{"compound": "α-quartz O2Si", "system": "nitrogen in an interstitial position, spin magnetic moments of 0 and 1 μB in charge states -1 and -2, respectively, metastable in charge state -1", "method": "HSE", "remark": "a lower electronic state was found; one charge is never the lowest (negative U); one vibration describes it poorly; from an extrapolated curve; such barriers missed their lab check, and real ones can be far lower", "ΔE_b for e⁻ capture (Marcus), initial charge state -1 [eV]": 0.41, "classical hole-capture energy barrier from the crossing of the configuration-coordinate curves, initial charge -2 [eV]": 2.45, "Marcus barrier for hole capture in charge state -2 [eV]": 0.29}